DFT results

Crystal; Symmetry; Case; Theory; Remark; Result; experiment
Cl atom loss from gaseous ZnCl2(PH3) to form ZnCl(PH3); -; -; CCSD(T)//ωB97X-D3(BJ); not checked against measurements; energy required to break the bond at T = 0 K 4.60 eV; -
Ag adsorbed on free-standing single-layer h-BN; -; -; DFT-HSE06; not checked against measurements; binding energy of the free neutral atom to the sheet (positive if bound) 0.02 eV; -
AlMe3 adsorbed on TiN(111), with a full layer of NH in the places of the next N; -; coverage 1.08 × 10¹⁴ cm⁻², molecular state; vdW-DF2; "not checked against measurements; an idealized termination; counts from the monomer, though the vapour can be largely dimers"; adsorption energy, negative when adsorption is favourable -0.47 eV; -
gaseous Mo(N2); -; name: (dinitrogen)molybdenum; r2SCAN-D4//ωB97X-D3(BJ); -; septet → quintet electronic energy change ΔE_el 0.35 eV; -
wurtzite AlN; P63mc; B on Al's site next to O on N's site, in its lowest form at each charge; DFT-r2SCAN; not checked against measurements; "transition level ε(0/-1) measured from the VBM 4.55 eV; pressure coefficient of the (0/-1) charge transition level with respect to the valence band edge 16 meV/GPa; ∂(E_CBM − ε(0/-1))/∂P 26 meV/GPa"; -
silver; Fm-3m, #225; neutral lattice vacancy; PBEsol on rescaled r2SCAN geometries; not checked against measurements; ΔE_f 0.94 eV; Ag (fcc, Fm-3m): vacancy formation energy = 1.1 eV
gaseous Si(OH)(OtBu); -; name: (tert-butoxo)(hydroxo)silicon; binary-encounter-Bethe (BEB) theory on Hartree-Fock orbitals with an ωB97M-V threshold; not checked against measurements; "total ionization cross section at an incident electron energy of 10 eV 0.179 Å²; total ionization cross section at an incident electron energy of 12 eV 0.588 Å²; total ionization cross section at an incident electron energy of 15 eV 1.74 Å²; total ionization cross section at an incident electron energy of 20 eV 5.09 Å²; total ionization cross section at an incident electron energy of 30 eV 10.4 Å²; total ionization cross section at an incident electron energy of 50 eV 15.0 Å²"; -
clean, 2×1-reconstructed (001) face of silicon; -; "band of the symmetric Si-H stretch of SiH2 bonded to Ge and Si (mixed with the Si-H stretch of SiH3 bonded to Si; one mode per cell) at the reacting site after the step Si2H6(g) → Si2H5* + H* (at neighbouring atoms of two dimers in one row (bare Si and bare Ge)), supercell cross-section 2.4 nm²"; rev-vdW-DF2; the product may have lower forms; mean length of the bonds involved in the stretch 1.498 Å; -
the reaction Mo(CO)6* + O* → Mo(CO)5* + CO2* on Mo(110); -; -; rev-vdW-DF2; this method puts whole depositions too far uphill; energy of reaction with all species adsorbed separately 0.27 eV; -
amorphous In-Ga-Zn oxide (In:Ga:Zn = 1:3:2); -; "Ga atom (bonded to 4 O; 3.29 Å from the defect) at an O vacancy holding two H (charge 0; as two H on metals; the missing O was bonded to 1 In, 1 Ga and 2 Zn; nearest metals Zn at 1.7 Å, Ga at 1.9 Å, Zn at 2.3 Å, In at 2.4 Å and Zn at 3.5 Å)"; HSE06 on r2SCAN geometries; "such values missed their lab check; a learned potential made the glass"; nuclear quadrupole coupling constant C_Q of ⁷¹Ga 8.7 MHz; -
HZO; Pc, #7; defect pair of a Zr monovacancy and a F substitutional on O, polar orthorhombic phase, alternating Hf/Zr (001) layers, charge state -1, O site coordinated by 2 Hf (2.04–2.13 Å) and 1 Zr (2.17 Å); DFT-r2SCAN; such values missed their lab check, which had only other elements; "initial-state Zr 3d core-level shift ΔE_B with respect to the perfect crystal for the atom at 3.8 Å from the defect centre -0.36 eV; initial-state Zr 3d core-level shift ΔE_B with respect to the perfect crystal for the atom at 4.2 Å from the defect centre -0.46 eV"; -
the reaction C6H6* → cyclo[CCHCHCHCHCH]* + H* on Al-terminated Al3Ti(110); -; -; rev-vdW-DF2; not checked against measurements; energy of reaction with all species adsorbed separately 0.46 eV; -
amorphous In-Ga-Zn-O (In:Ga:Zn = 2:2:1); -; "In atom (bonded to 5 O; to 6 O without the defect; 3.06 Å from the defect) at interstitial H (charge +1; as a hydroxyl; nearest metals Ga at 2.4 Å, Ga at 2.4 Å, In at 2.9 Å, In at 3.1 Å and Ga at 3.1 Å)"; HSE06 on r2SCAN geometries; "such values missed their lab check, which had only other elements; a learned potential made the glass"; ¹¹⁵In C_Q 173 MHz; -
am-InGaZnO4; -; "O atom (bonded to 1 In, 1 Ga and 1 Zn; 3.69 Å from the defect) at interstitial H (charge +1; as a hydroxyl; nearest metals Zn at 2.3 Å, Zn at 2.4 Å, Zn at 2.5 Å, In at 2.5 Å and In at 2.7 Å)"; HSE06 on r2SCAN geometries; "such values missed their lab check; a learned potential made the glass"; ¹⁷O quadrupolar coupling constant C_Q 4.74 MHz; -
H adsorbed on clean Al(110), coverage 2.2 nm⁻²; -; reaction 1/2 H2(g) → H(surface), 0.90 nm^2 surface supercell; rev-vdW-DF2//r2SCAN+rVV10; r2SCAN+rVV10 missed its lab check; "ΔE_r averaged over coverage from 0 to this value 0.07 eV; mean ΔE_rxn from 1.1 nm⁻² up to this coverage 0.07 eV"; -
dissociative electron capture by gaseous FCO to give CF + O⁻; -; -; PBE0-D3(BJ)//ωB97X-D3(BJ); not checked against measurements; thermodynamic threshold (T = 0 K) 5.61 eV; -